Hg4As3P5 (P1) by PET-OMat-S+D3(BJ) (machine-learned potential) => shear modulus (Hill average) 22.08 GPa, Young's modulus (Hill average) 58.21 GPa, Poisson's ratio (Hill average) 0.318, longitudinal speed of sound in a polycrystal 3.531 km/s, transverse speed of sound in a polycrystal 1.823 km/s, elastic Debye temperature 208.9 K